We ran DFT (r2SCAN) on CrNi5Sb (P4/mmm) and found that its interband ε2 (3 eV) is 15 and its interband ε2 (5 eV) is 7.7. We ran DFT (r2SCAN) on Ba2SrCu2 (P4/mbm) and found that its interband ε2 (0.5 eV) is 59, its interband ε2 (0.75 eV) is 47, its interband ε2 (1 eV) is 34, its interband ε2 (1.25 eV) is 23, its interband ε2 (1.5 eV) is 16 and its interband ε2 (2 eV) is 8.8.